First-principles data

When V5GaGe2(101) (space group I4/mcm) (4.3 Å film) is calculated with r²SCAN, the mean distance to the nearest neighbour is 2.439 Å, the distance between the film's outermost nuclei is 2.794 Å and the shortest distance between two atoms is 2.296 Å.